First-principles data

According to DFT (r2SCAN), the Y$_{3}$Rh$_{2}$Sn (110) surface (P4/mmm, no. 123) (film thickness 9.5 Å) has a surface energy of 1.1 J/m^2. At the DFT (r2SCAN) level, Ge replacing Sb in BaRh$_{2}$Sb (R$\bar{3}$m, no. 166) (substituted fraction x = 1/8) shows an energy of substitution of 0.3 eV.